DFT results

- MgZrCo₄ [F4̄3m, no. 216]: PBE atomic volume 13 Å^3/atom